DFT results

## CoNiAu2Sn4 (P2/m), +3% biaxial strain in the (100) plane
r2SCAN results
volume per atom: 20.2 Å3/atom